First-principles data

With PBE, we obtain for hexagonal LiNbCl3 (P6_3/mmc) a volume per atom of 29.0 Å³ per atom.
Calculations on trigonal SnSi2 (P3m1) (under biaxial strain of -3.6% in the (0001) plane) with PBE (remark: doubtful) yield a strain energy per atom of 29.35 meV per atom.